Calculated properties

AgSeO3 [P21/m], sheet, 1 layer by r2SCAN+rVV10 -> E_vac − EF 5.9 eV
Ti6IrCo intermetallic [I4/mmm], (100)-oriented surface, 4.3 Å film by DFT-PBEsol -> E_vac − EF 4.1 eV
(101)-oriented Ti6CBi2 surface [I4/mmm], 14.5 Å film by DFT-PBEsol -> E_vac − EF 4.0 eV
(11-20)-oriented HfTi3As2P2 surface [P3m1], 7.1 Å film by DFT-PBEsol -> E_vac − EF 4.3 eV
B2 ZrCo [Pm-3m], (110) surface, 6.7 Å film by MVS (remark: not the ground state) -> E_vac − EF 4.0 eV
calcium platinum silicide (Ca3Pt4Si2) [C2/m], (010)-oriented surface, 6.4 Å film by r2SCAN+SOC -> E_vac − EF 3.3 eV
Pd3Te, (110) film, about 14 Å thick by DFT-HSE06 -> E_vac − EF 4.7 eV
TaNb7 intermetallic [I4/mmm], (100)-oriented surface, 4.6 Å film by DFT-r2SCAN -> E_vac − EF 4.5 eV
Ti4Co3 [P63/m], (0001) surface, 6.3 Å film by DFT-PBEsol -> E_vac − EF 4.2 eV
hafnium zirconium titanium nitride (HfZr2Ti2N5) [I4mm], (110)-oriented surface, 8.9 Å film by N12 -> E_vac − EF 2.0 eV
(10-10)-oriented Hf3Ti3GeSi2 surface [P-62m], 18.1 Å film by DFT-HSE06 -> E_vac − EF 3.8 eV
RuNi2Cu2Al5 intermetallic [P4/mmm], (110)-oriented surface, 8.4 Å film by DFT-PBEsol -> E_vac − EF 4.8 eV
scandium copper germanide (ScCuGe) [P-62m], (10-10)-oriented surface, 16.7 Å film by DFT-r2SCAN -> E_vac − EF 3.1 eV
(100)-oriented La5NS4 surface [R-3m], 13.6 Å film by DFT-r2SCAN -> E_vac − EF 3.5 eV
(110)-oriented Fe2GeSi surface [P4/mmm], 7.9 Å film by DFT-HSE06 -> E_vac − EF 4.8 eV
TaNi2P2 [P-3m1], (10-11) surface, 13.8 Å film by TM -> E_vac − EF 4.5 eV
WNiAl intermetallic [Cmmm], (100)-oriented surface, 8.1 Å film by DFT-PBEsol -> E_vac − EF 4.6 eV
TiTaSn [I4/mmm], (001) surface, 21.9 Å film by TASK -> E_vac − EF 3.7 eV
Ti2RuRh [Fm-3m], (110) surface, 10.8 Å film by WC -> E_vac − EF 4.5 eV
scandium tin nitride (Sc2SnN), film with its surfaces parallel to the (11-20) planes, about 10 Å thick (on the ordered crystal's own axes) by WC -> E_vac − EF 2.6 eV
zirconium platinum silicide (ZrPtSi2) [Cmcm], (001)-oriented surface, 9.8 Å film by DFT-r2SCAN -> E_vac − EF 4.5 eV
Rh4Ni intermetallic [Immm], (001)-oriented surface, 6.6 Å film by MS0 (remark: doubtful) -> E_vac − EF 4.9 eV
gold indium antimonide (AuIn4Sb) [R-3m], (11-20)-oriented surface, 9.2 Å film by OFR2 -> E_vac − EF 4.1 eV
Zn3In intermetallic [Cmcm], (110)-oriented surface, 9.7 Å film by DFT-PBEsol -> E_vac − EF 4.0 eV
ScZr8, (10-10) film, about 7 Å thick ({11-20} on the underlying hexagonal axes), with Ta for the outermost Zr by WC -> E_vac − EF 4.7 eV
Mg2Pd intermetallic [I4/mcm], (100)-oriented surface, 6.3 Å film by DFT-PBEsol -> E_vac − EF 3.4 eV
Co2Pt, (110) film, about 7 Å thick ({100} on the underlying cubic axes), with Ni for the outermost Co by DFT-HSE06 (remark: doubtful: the cells may be in different spin or electronic states, so their differences needn't come from the stated change) -> E_vac − EF 4.5 eV
Ti2Ni2GeSi [Pmc21], (010) surface, 14.0 Å film by DFT-r2SCAN -> E_vac − EF 3.9 eV
La5Ag4Cu intermetallic [P4/mmm], (110)-oriented surface, 10.4 Å film by DFT-PBEsol -> E_vac − EF 2.9 eV
hafnium carbide (Hf4C3) [R-3m], (11-20)-oriented surface, 4.9 Å film by DFT-HSE06 -> E_vac − EF 3.3 eV
BaCu2Al intermetallic, film with its surfaces parallel to the (10-10) planes, about 7 Å thick (on the ordered crystal's own axes), with Co for the outermost Cu by DFT (LDA) -> E_vac − EF 3.3 eV
Au5Al intermetallic, film with its surfaces parallel to the (10-10) planes, about 13 Å thick ({11-20} on the underlying hexagonal axes), with Hg for the outermost Au by DFT-r2SCAN -> E_vac − EF 4.4 eV